Crystal & Symmetry & Case & Method & Remark & d(Cl–P) for the 2nd closest P atom [Å] & Cl–P stretching force constant for the 2nd nearest P atom [eV/Å²] \\
\hline
zinc-blende BP & F-43m & interstitial Cl, charge +1 & HSE06 & from a small supercell, whose images affect the defect strongly & 2.35 & 7.5 \\